Simulation summary

amorphous Si3N4 with 4.3 NH2 and 4.3 NH per nm², reaction N-H* + Ru(EtCp)(dmpd) → N-Ru(dmpd)* + EtCpH (Ru(EtCp)(dmpd) = (2,4-dimethylpentadienyl)(ethylcyclopentadienyl)ruthenium) at a full inhibitor layer of acetylacetone (enol) (bound by Hacac + NH2* → C5H7O2* + NH3; 3.4 per nm²), less one molecule per cell,, 1.16 nm² cell, gas at 10 Pa by transition-state theory on rev-vdW-DF2//r2SCAN+rVV10 (remark: not checked against measurements; a spectator ligand has slipped on or left its metal; crowded by its periodic images; its edge-sharing tetrahedra may be unusually reactive; one patch of a glass that a learned potential made; the slab has a lower form; with estimated vibrations) -> log10 of the rate constant from the adsorbed state in s⁻¹ at 250 °C -20.0
amorphous SiO2 with 4.1 OH per nm², reaction O-[C4H12NSi]* + HfCpCl3 → O-Hf(C5H5)Cl2* + [C4H12NSi]Cl (HfCpCl3 = trichloro(cyclopentadienyl)hafnium) at a full inhibitor layer of bis(dimethylamino)dimethylsilane (bound by SiMe2(NMe2)2 + H* → SiC4H12N* + C2H7N; 2.1 per nm²), 1.45 nm² cell, gas at 10 Pa by transition-state theory on ωB97M-V//r2SCAN+rVV10 (remark: not checked against measurements; one patch of a glass that a learned potential made; the slab has a lower form; with estimated vibrations) -> log10 of the rate constant from the adsorbed state in s⁻¹ at 250 °C -8.3